Simulation summary

compound & case & method & remark & coadsorption energy of the two molecules before reaction (negative when bound) [eV] & reaction energy with reactants and products at infinite separation [eV] & ΔE_rxn (separated reactants → separated products, best site found) [eV] & net energy change for adsorption plus surface reaction, starting from separated reactants and excluding product desorption [eV] & E_des (both gaseous products) [eV] \\
\hline
α-cristobalite SiO2(101) with 4.9 single silanols per nm² & reaction O-H* + Si(OEt)4 + H2O → O-Si(OEt)3* + EtOH + H2O (first ligand exchange), 1.63 nm² cell & rev-vdW-DF2//r2SCAN+rVV10 & not checked against measurements & -1.96 & -0.77 & -0.97 & -1.82 & 1.05 \\